Computed values

PBEsol ΔSCF on HSE06 geometries predicts that a Si atom (bonded to 1 O at 1.65 Å, 2 N at 1.75 to 1.80 Å and 1 Si at 2.48 Å; 1.4 Å from the defect's centre; 3.8 Å into the amorphous Si4O5N2 from the interface) at an O vacancy (charge 0; 4.2 Å into the amorphous Si4O5N2 from the interface) in a stack of Si$_4$O$_5$N$_2$ on (001) silicon (remark: atoms' shifts narrowly missed their lab check; one small model of the interface; the frozen core made Si's shifts 12% too large in test molecules) has a core-level Si 2p binding-energy shift (relative to the same atom without the defect) of -0.35 eV, an initial-state part of the Si 2p shift (relative to the same atom without the defect) of 0.07 eV and a final-state (screening) part of the Si 2p shift (relative to the same atom without the defect) of -0.42 eV.
PBEsol ΔSCF on HSE06 geometries gives a Si atom (bonded to 1 F at 1.57 Å, 1 O at 1.66 Å and 2 N at 1.69 to 1.74 Å; bonded to the added F; 3.4 Å into the amorphous Si2N2O from the interface) at a Si dangling bond (backed by two N and one O) with added F (charge 0; 3.2 Å into the amorphous Si2N2O from the interface) in a stack of Si$_2$N$_2$O on (001) silicon (remark: atoms' shifts narrowly missed their lab check; one small model of the interface; the frozen core made Si's shifts 12% too large in test molecules) a core-level Si 2p binding-energy shift (relative to the same atom without the defect) of 1.06 eV, an initial-state part of the Si 2p shift (relative to the same atom without the defect) of 0.88 eV and a final-state (screening) part of the Si 2p shift (relative to the same atom without the defect) of 0.18 eV.
r2SCAN ΔSCF on HSE06 geometries gives a Si atom (bonded to 3 O at 1.61 to 1.67 Å and 1 Si at 2.38 Å; 1.4 Å from the defect's centre; 0.9 Å into the amorphous SiO2 from the interface) at an O vacancy (charge 0; 1.9 Å into the amorphous SiO2 from the interface) in a stack of interface model of monoclinic HfO$_2$(001) on a-SiO$_2$ (remark: atoms' shifts narrowly missed their lab check; one small model of the interface; the frozen core made Si's shifts 12% too large in test molecules) a core-level Si 2p binding-energy shift (relative to the mean line inside the amorphous SiO2 without the defect) of -1.43 eV.
PBEsol ΔSCF on HSE06 geometries gives a Si atom (bonded to 1 H at 1.48 Å and 3 Si at 2.32 to 2.33 Å; bonded to the added H; 2.0 Å into the Si from the interface) at a Si vacancy with added 2 H (charge 0; 3.4 Å into the Si from the interface) in a stack of SiO2 on Si(001) (model 3) (remark: atoms' shifts narrowly missed their lab check; one small model of the interface; the frozen core made Si's shifts 12% too large in test molecules) a core-level Si 2p binding-energy shift (relative to the same atom without the defect) of -0.04 eV, an initial-state part of the Si 2p shift (relative to the same atom without the defect) of -0.22 eV and a final-state (screening) part of the Si 2p shift (relative to the same atom without the defect) of 0.18 eV.
HSE06 ΔSCF gives a Si atom (bonded to 3 O at 1.62 to 2.17 Å and 1 H at 1.64 Å; bonded to the added H; 0.2 Å into the amorphous SiO2 from the interface) at an O vacancy with added 2 H (charge -2; 0.1 Å into the amorphous SiO2 from the interface) in a stack of orthorhombic Hf$_{0.5}$Zr$_{0.5}$O$_2$(100) film on an amorphous SiO$_2$ substrate (remark: atoms' shifts narrowly missed their lab check; one small model of the interface; the alloy is an ordered stand-in; the frozen core made Si's shifts 12% too large in test molecules) a core-level Si 2p binding-energy shift (relative to the same atom without the defect) of -2.40 eV.
PBEsol ΔSCF on r2SCAN geometries gives the silicon–nitrogen complex (Si$_{\mathrm{Al}}$–N$_{\mathrm{O}}$) in corundum (alumina) (charge -2, atom: Si with 1 N at 1.69 Å and 2 O at 1.76 Å, part of the defect) (remark: such values missed their lab check; the frozen core may make Si's shifts 10 to 20% too large) a core-level Si 2p binding-energy shift (relative to Si on Al's site at charge +1) of -4.52 eV.
r2SCAN ΔSCF on HSE06 geometries predicts that a Si atom (bonded to 3 C at 1.90 to 1.96 Å and 1 Si at 2.49 Å; 1.9 Å from the defect's centre; 6.4 Å into the 4H-SiC from the interface at the C face (000-1) of 4H-SiC) at a C vacancy (charge -2; 6.4 Å into the 4H-SiC from the interface at the Si face (0001) of 4H-SiC) in a stack of SiO2 on the polar faces of 4H-SiC (remark: atoms' shifts narrowly missed their lab check; one small model of the interface; the frozen core made Si's shifts 12% too large in test molecules) has a core-level Si 2p binding-energy shift (relative to the same atom without the defect) of -1.78 eV.
r2SCAN ΔSCF gives Si on B's site next to a vacancy of N in h-BN (P63/mmc) (at the measured lattice, charge +2, atom: Si with 3 N at 1.69 to 1.97 Å, part of the defect) (remark: such values missed their lab check; the frozen core may make Si's shifts 10 to 20% too large) a core-level Si 2p binding-energy shift (relative to Si on B's site at charge +1) of 1.09 eV, an initial-state part of the Si 2p shift (relative to Si on B's site at charge +1) of 1.60 eV and a final-state (screening) part of the Si 2p shift (relative to Si on B's site at charge +1) of -0.51 eV.
HSE06 ΔSCF gives a Si atom (bonded to 3 O at 1.66 to 1.67 Å and 1 Hf at 3.08 Å; 1.4 Å from the defect's centre; 2.6 Å into the amorphous SiO2 from the Si/SiO2 interface at the channel's lower face) at an O vacancy (charge 0; 2.6 Å into the amorphous SiO2 from the SiO2/HfO2 interface nearest the channel's lower face) in a stack of HfO$_2$/SiO$_2$/Si(001) (remark: atoms' shifts narrowly missed their lab check; one small model of the interface; the frozen core made Si's shifts 12% too large in test molecules) a core-level Si 2p binding-energy shift (relative to the same atom without the defect) of -1.39 eV.
HSE06 ΔSCF gives a Si atom (bonded to 3 O at 1.59 Å and 1 Cl at 2.12 Å; bonded to the added Cl; 1.8 Å into the amorphous SiO2 from the interface) at an O vacancy with added Cl (charge +1; 0.4 Å into the amorphous SiO2 from the interface) in a stack of atomistic model 2 of the all-amorphous SiO$_2$-on-InGaZnO$_4$ stack (remark: atoms' shifts narrowly missed their lab check; one small model of the interface; includes a wider rearrangement of the stack; the frozen core made Si's shifts 12% too large in test molecules) a core-level Si 2p binding-energy shift (relative to the mean line inside the amorphous SiO2 without the defect) of 1.02 eV.
HSE06 ΔSCF predicts that a Si atom (bonded to 3 N at 1.73 to 2.10 Å and 1 Ga at 2.53 Å; 2.5 Å from the defect's centre; 1.7 Å into the amorphous Si3N4 from the interface at the metal face (0001) of Al0.25Ga0.75N) at a Ga dangling bond (backed by three N) (charge -1; 0.5 Å into the Al0.25Ga0.75N from the interface at the metal face (0001) of Al0.25Ga0.75N) in a stack of Si$_3$N$_4$/Al$_{0.25}$Ga$_{0.75}$N system (polar Al$_{0.25}$Ga$_{0.75}$N orientations) (remark: atoms' shifts narrowly missed their lab check; one small model of the interface; the defect has rebonded away from its first site; the frozen core made Si's shifts 12% too large in test molecules) has a core-level Si 2p binding-energy shift (relative to the mean line inside the amorphous Si3N4 without the defect) of -0.88 eV.
r2SCAN ΔSCF gives the vacancy–fluorine complex (V$_{\mathrm{Zr}}$–F$_{\mathrm{O}}$) in zircon-type ZrSiO$_4$ (charge -3, atom: Si with 3 O at 1.60 Å and 1 F at 1.62 Å, 1.6 Å from the defect) (remark: such values missed their lab check; the frozen core may make Si's shifts 10 to 20% too large) a core-level Si 2p binding-energy shift (relative to the perfect crystal) of 0.07 eV, an initial-state part of the Si 2p shift (relative to the perfect crystal) of -0.08 eV and a final-state (screening) part of the Si 2p shift (relative to the perfect crystal) of 0.15 eV.
HSE06 ΔSCF predicts that a Si atom (bonded to 1 H at 1.49 Å, 1 O at 1.68 Å, 1 Si at 2.34 Å and 1 Ge at 2.42 Å; bonded to the added H; 0.3 Å into the Si0.75Ge0.25 from the Si0.75Ge0.25/SiO2 interface at the channel's upper face) at an O vacancy with added H and OH (charge 0; 0.2 Å into the amorphous SiO2 from the Si0.75Ge0.25/SiO2 interface at the channel's upper face) in a stack of HfO$_2$/SiO$_2$ on (001) Si$_{0.75}$Ge$_{0.25}$ coherently strained to silicon (remark: atoms' shifts narrowly missed their lab check; one small model of the interface; the alloy is an ordered stand-in; the frozen core made Si's shifts 12% too large in test molecules) has a core-level Si 2p binding-energy shift (relative to the mean line inside the Si0.75Ge0.25 without the defect) of 1.25 eV.
HSE06 ΔSCF predicts that a Si atom (bonded to 3 N at 1.64 to 1.71 Å; 1.9 Å from the defect's centre; 4.5 Å into the amorphous Si3N4 from the interface at the N face (000-1) of GaN) at an N vacancy (charge +3; 5.3 Å into the amorphous Si3N4 from the interface at the N face (000-1) of GaN) in a stack of Si$_3$N$_4$/GaN system (polar GaN orientations) (remark: atoms' shifts narrowly missed their lab check; one small model of the interface; includes a wider rearrangement of the stack; the frozen core made Si's shifts 12% too large in test molecules) has a core-level Si 2p binding-energy shift (relative to the mean line inside the amorphous Si3N4 without the defect) of 1.25 eV.
HSE06 ΔSCF gives a Si atom (bonded to 3 O at 1.63 to 1.64 Å and 1 Si at 2.37 Å; 1.4 Å from the defect's centre; 2.6 Å into the amorphous SiO2 from the interface at the Ga face (0001) of GaN) at an O vacancy (charge 0; 2.5 Å into the amorphous SiO2 from the interface at the Ga face (0001) of GaN) in a stack of SiO$_2$/GaN system (polar GaN orientations) (remark: atoms' shifts narrowly missed their lab check; one small model of the interface; the frozen core made Si's shifts 12% too large in test molecules) a core-level Si 2p binding-energy shift (relative to the mean line inside the amorphous SiO2 without the defect) of -1.17 eV.
HSE06 ΔSCF predicts that a Si atom (bonded to 3 O at 1.62 to 1.65 Å and 1 Si at 2.56 Å; 1.3 Å from the defect's centre; 1.7 Å into the amorphous SiO2 from the interface) at an O vacancy (charge 0; 2.2 Å into the amorphous SiO2 from the interface) in a stack of SiO2 on Si0.75Ge0.25(001) strained to Si (remark: atoms' shifts narrowly missed their lab check; one small model of the interface; the alloy is an ordered stand-in; the frozen core made Si's shifts 12% too large in test molecules; includes this model's interface dipole) has a core-level Si 2p binding-energy shift (relative to the mean line inside the Si0.75Ge0.25 without the defect) of 3.20 eV.